Crystal, System, Functional, Remark, E_m into a neighbouring V_Ru [eV]
amorphous Ru72B28 with one Ru atom replaced by In, mean value over the sites sampled, r²SCAN, not checked against measurements; a learned potential made the glass; only 1 site gave a value; sites were chosen for an easy hop of the host's atom, 0.35